Computed values

Within RPBE//rev-vdW-DF2, CH$_3$CO* dissociation to CH$_3$C* + O* at the (10$\bar{1}$5) surface of ruthenium (remark: not checked against measurements) is found to have a surface reaction energy ΔE, each adsorbate in its own cell of -0.79 eV. Within optB88-vdW//rev-vdW-DF2, the reaction Mo(CH2CHCH2)Cp(CO)2* + O* → MoCp(CO)2* + CH2CH(CH2)O* on Mo(110) (remark: this method puts whole depositions too far uphill) is found to have a surface reaction energy ΔE, each adsorbate in its own cell of 0.57 eV.